loss of one Br atom from adsorbed MoO2Br2 to the Mo(110) surface, leaving MoO2Br* and Br*, at a NH precoverage of 10.7 per nm², in-plane cell area 1.12 nm² by rev-vdW-DF2 (remark: the layer rearranges into a higher form than its reference, and a lower one may exist) -> TS Mo···Br distance (bond cleavage) 3.79 Å, magnitude of the TS imaginary frequency with the slab atoms held fixed 29 cm^-1, q_ads(TS), net Bader charge -1.86 e
MoO2Br2(a) → MoO2Br(a) + Br(a) on Si-terminated Mo3Si(110) predosed to a coverage of 14.8 H atoms/nm², in-plane cell area 1.35 nm² by rev-vdW-DF2 (remark: the barrier may be too high, as the path starts above the reactants' lowest state; the layer rearranges into a higher form than its reference, and a lower one may exist) -> TS Mo···Br distance (bond cleavage) 4.33 Å, magnitude of the TS imaginary frequency with the slab atoms held fixed 22 cm^-1, q_ads(TS), net Bader charge -2.55 e, ZPE(TS) − ZPE(reactant state) -0.03 eV